Simulation summary

At the PBEsol level, TaV3 (Fm-3m) shows a volume of 14.2 Å³ per atom. According to SevenNet-0 (machine-learned potential), AlNbC (P4/nmm) has a volume of 12.9 Å³ per atom.